Computed values

r2SCAN+rVV10 gives PdMn₂ (I4/mmm) a net magnetization of 0.0 μB per atom. r²SCAN predicts that Co6NiGe (Fm-3m) has a net magnetization of 1.4 μB per atom. r2SCAN+rVV10 predicts that Mo₂InN₃ (P2₁) has a net magnetization of 0.0 μB per atom. r²SCAN gives Mo₅Y (P2₁/c) a net magnetization of 0.0 μB per atom. r2SCAN+rVV10 gives TiMnTe₂ (Pmmn) a net magnetization of 0.0 μB per atom. HSE06 predicts that MnLiSiO₄ (Pc) has a net magnetization of 0.6 μB per atom. r²SCAN gives Ni₂Mn₂GeSb (I4̄2d) a net magnetization of 1.2 μB per atom. r²SCAN gives In₃FeCaO₄ (C2/m) (remark: the magnetic order is undecided) a net magnetization of 0.3 μB per atom. r²SCAN predicts that Sn₂CaAs₂ (R3̄m) has a net magnetization of 0.0 μB per atom. r2SCAN+rVV10 gives MgPdBi2 (Pm) a net magnetization of 0.0 μB per atom. r²SCAN predicts that Ir₃MnNb₂Mg₂ (Pn3̄m) (remark: the magnetic order is undecided) has a net magnetization of 0.1 μB per atom. r²SCAN gives Bi₂Y₃LaSr₂Se₁₂ (Pc) a net magnetization of 0.0 μB per atom.